Simulation summary

HSE06 run on C4 Mo1 Nb1 Si2 (P3m1), P3m1 ordered phase, 10% dissimilar pairs (remark: doubtful: it includes the strain energy of another functional's geometry) finished: energy relative to the P3m1 ordering with 40% unlike pairs = -122.6 meV per atom